elementary step NH$_{3}$* → NH$_{2}$* + H* on NH-covered Rh(111) with 7.9 preadsorbed NH per nm², surface cell area 1.01 nm² by rev-vdW-DF2 (remark: not checked against measurements; the layer rearranges into a higher form than its reference, and a lower one may exist) -> ΔE$_{r}$ (each adsorbed species calculated separately) 0.78 eV
wurtzite AlN with Sc on 41.7% of the cation sites, (0001) film at +2% biaxial strain, one quasi-random Al28Sc20N48 cell by PBEsol (remark: the same calculation in r2SCAN+rVV10 missed its lab check) -> high-frequency relative permittivity ε$_{∞}$ perpendicular to c 5.69, high-frequency dielectric constant parallel to the c axis 6.18
L12 Ir$_{3}$Ti by PBEsol (remark: not checked against measurements) -> squared Drude plasma energy 37.4 eV²
one palladium atom on an unsupported, defect-free monolayer of 1T-HfSe$_{2}$, TS for passing through the sheet by r2SCAN+rVV10 -> energy required to deform the sheet 2.20 eV
orthorhombic-phase Hf$_{0.5}$Zr$_{0.5}$O$_{2}$ layer contacted on both sides by W(001), with oxygen added at 6.0 atoms nm⁻², W atom (bonded to 13 W at 2.68 to 3.38 Å; 1.6 Å into the electrode from the electrode's outer plane that the polarization points away from) in a stack by LAK ΔSCF on r2SCAN geometries (remark: atoms' shifts narrowly missed their lab check; one small model of the interface; the stack has a lower, rebuilt form) -> W 4f7/2 XPS peak position in binding energy (E$_{F}$ = 0, calibrated to one measured peak) 30.94 eV, shift in W 4f binding energy from its average over the electrode's interior tungsten atoms -0.10 eV
vacancy of Zr in free-standing monolayer ZrNCl (β) by rev-vdW-DF2 (remark: such values missed their lab check) -> (+2/+1) charge transition level above the VBM -0.07 eV, (+2/+1) charge transition level below the CBM 1.98 eV, vacuum-referenced (+2/+1) charge transition level -6.95 eV, (+1/0) charge transition level above the VBM 0.29 eV, (+1/0) charge transition level below the CBM 1.62 eV, vacuum-referenced (+1/0) charge transition level -6.59 eV
reaction Ru(C6H6)(chd)* → Ru(C6H6)* + chd* on Al-terminated RuAl(100), chd: 1,3-cyclohexadiene by r2SCAN+rVV10//rev-vdW-DF2 (remark: this method puts whole depositions too far uphill) -> ΔE$_{r}$ (each adsorbed species calculated separately) -2.52 eV
tetragonal P42/nmc ZrO$_{2}$ with Al and W substituting 6.25% and 3.12% of the cations, respectively, zero stress, one Zr$_{29}$Al$_{2}$WO$_{64}$ special quasirandom structure (SQS) by HSE06 (remark: not checked against measurements; the tetragonal cell is distorted, and is tetragonal only on average) -> shortest lattice parameter of the pseudocubic cell 5.065 Å, middle pseudocubic lattice parameter 5.074 Å, longest edge of the pseudocubic cell 5.259 Å
amorphous HfO2 with 6.7 OH per nm², reaction O-H* + HfCp(NMe2)3 → O-Hf(C5H5)(NMe2)2* + HNMe2 (HfCp(NMe2)3 = (cyclopentadienyl)tris(dimethylamido)hafnium) at a full inhibitor layer of butylamine (bound by BuNH2 + OH* → C4H10N* + H2O; 4.2 per nm²), less one molecule per cell,, 1.19 nm² cell, gas at 10 Pa by transition-state theory on optB88-vdW//r2SCAN+rVV10 (remark: not checked against measurements; a surface atom is drawn up, over an unknown barrier; from a constrained structure, not a true saddle; one patch of a glass that a learned potential made; the top may be a constrained point on the way into the layer; with estimated vibrations) -> log10 of the rate constant from the adsorbed state in s⁻¹ at 250 °C -4.2
gas-phase reaction GaCl2Br → GaCl2 + Br by a collision-limit estimate on r2SCAN-D4//PBE0-D3(BJ) (remark: not checked against measurements) -> log₁₀ of the upper-bound high-pressure-limit rate coefficient in s⁻¹ at 200 °C -20.9, log₁₀ of the upper-bound high-pressure-limit rate coefficient in s⁻¹ at 300 °C -14.4, log₁₀ of the upper-bound high-pressure-limit rate coefficient in s⁻¹ at 400 °C -9.8
gas-phase reaction SiCl(CH3)3 + Si(CH3)(OSiH3)3 → Si(CH3)4 + SiCl(OSiH3)3, second reactant: a molecular model of a methyl; surface modeled: a low-k organosilicate by transition-state theory with Eckart tunneling on ωB97M-V//ωB97X-D3(BJ) (remark: not checked against measurements; another of the model's groups binds in the highest saddle, which may lie too low) -> decadic logarithm of the reaction rate constant in cm³ per molecule per second at 100 °C in the high-pressure limit -47.4, decadic logarithm of the reaction rate constant in cm³ per molecule per second at 200 °C in the high-pressure limit -40.8, decadic logarithm of the reaction rate constant in cm³ per molecule per second at 300 °C in the high-pressure limit -36.4, decadic logarithm of the reaction rate constant in cm³ per molecule per second at 400 °C in the high-pressure limit -33.4
LiTaO3 (R3c), LiNbO3-type structure, in shear on (01-12) along [0-111], other stresses relaxed by r2SCAN -> strain along the plane normal under 19.2% shear 4.8 %, strain along the plane normal under 21% shear 10.8 %